Simulation summary

transition-state theory on optB88-vdW//r2SCAN+rVV10 run on bare TiN(100), reaction MoCl5 → MoCl4* + Cl* at a full inhibitor layer of pyridine (bound by pyridine → C5H4N* + ½ H2; 4.5 per nm²), 1.78 nm² cell, gas at 10 Pa (remark: not checked against measurements; each molecule is taken to wait as the bound ion; from a constrained structure, not a true saddle; its electronic state is in doubt; the adsorbed precursor is ionized, so this holds only at about one per cell; the top may be a constrained point on the way into the layer; with estimated vibrations) finished: Arrhenius activation energy of the reaction from the adsorbed state at 400 °C = 0.64 eV, log10(k/s⁻¹) from the adsorbed state at 400 °C = 6.5, log10 of the forward turnover frequency in s⁻¹ at 400 °C, neglecting the reverse reaction = 4.1
transition-state theory on ωB97M-V//r2SCAN+rVV10 run on methylated amorphous SiO₂ with 2.8 × 10¹⁴ Si-CH₃/cm² and 1.4 × 10¹⁴ OH/cm² (SiOCH model), reaction Ru(dmbd)(CO)3 → Ru(dmbd)(CO)2* + CO (Ru(dmbd)(CO)3 = tricarbonyl(2,3-dimethylbutadiene)ruthenium), A = 1.45 nm², P = 10 Pa (remark: r2SCAN+rVV10 missed its lab check on sticking probabilities; one patch of a glass that a learned potential made; the slab may have a lower form) finished: Arrhenius activation energy of the reaction from the adsorbed state at 250 °C = 1.62 eV, log10(k/s⁻¹) from the adsorbed state at 250 °C = -2.5, log10 of the rate constant of the reverse reaction in s⁻¹ at 250 °C = 7.0, decadic logarithm of the reaction probability per incident molecule at 250 °C = -15.2
transition-state theory on optB88-vdW//r2SCAN+rVV10 run on bare Ru(0001), reaction HfCl4 → HfCl3* + Cl* at a full inhibitor layer of 3-hexyne (bound by hexyne → C6H9* + ½ H2; 3.2 per nm²), 1.57 nm² cell, gas at 10 Pa (remark: not checked against measurements; an unconfirmed saddle; with estimated vibrations) finished: Arrhenius activation energy of the reaction from the adsorbed state at 250 °C = 1.20 eV, log10(k/s⁻¹) from the adsorbed state at 250 °C = 0.4, log10 of the rate constant of the reverse reaction in s⁻¹ at 250 °C = 8.5, log10 of the forward turnover frequency in s⁻¹ at 250 °C, neglecting the reverse reaction = -7.5
transition-state theory on r2SCAN+rVV10 run on bare W(110), reaction HfCp(NMe2)3 → C11H22HfN3* + H* (by C-H scission; HfCp(NMe2)3 = (cyclopentadienyl)tris(dimethylamido)hafnium), 1.13 nm² cell, gas at 10 Pa (remark: this method missed its lab check on sticking probabilities; crowded by its periodic images; the adsorbed molecule has a nearly broken bond) finished: Arrhenius activation energy of the reaction from the adsorbed state at 250 °C = 0.94 eV, log10 of the prefactor of the reaction from the adsorbed state in s⁻¹ at 250 °C = 10.8, log10(k/s⁻¹) from the adsorbed state at 250 °C = 1.7
transition-state theory on ωB97M-V//r2SCAN+rVV10 run on amorphous Si₃N₄ surface with 4.3 NH₂ nm⁻² and 4.3 NH nm⁻², reaction [CH3O3S]* + HfCl4 → Cl* + [CH3O3S]HfCl3 at a full inhibitor layer of methanesulfonic acid (bound by MeSO3H + NH2* → CH3SO3* + NH3; 3.4 per nm²), A = 1.16 nm², P = 10 Pa (remark: not checked against measurements; from a constrained structure, not a true saddle; its edge-sharing tetrahedra may be unusually reactive; one patch of a glass that a learned potential made; the slab has a lower form; with estimated vibrations) finished: Arrhenius activation energy of the reaction from the adsorbed state at 250 °C = 1.96 eV, log10(k/s⁻¹) from the adsorbed state at 250 °C = -5.7, log10 of the rate constant of the reverse reaction in s⁻¹ at 250 °C = 3.2, decadic logarithm of the reaction probability per incident molecule at 250 °C = -7.7
transition-state theory on optB88-vdW//r2SCAN+rVV10 run on amorphous HfO₂ with 6.7×10¹⁴ OH/cm², reaction [C5H7O2]* + Hf(OtBu)4 → OtBu* + [C5H7O2]Hf(OtBu)3* (Hf(OtBu)4 = tetrakis(tert-butoxo)hafnium) at a full inhibitor layer of acetylacetone (enol) (bound by Hacac + OH* → C5H7O2* + H2O; 3.3 per nm²), A = 1.19 nm², P = 10 Pa (remark: not checked against measurements; a higher saddle may lie on the way; an unconfirmed saddle; crowded by its periodic images; one patch of a glass that a learned potential made; with estimated vibrations) finished: Arrhenius activation energy of the reaction from the adsorbed state at 250 °C = 3.50 eV, log10(k/s⁻¹) from the adsorbed state at 250 °C = -25.0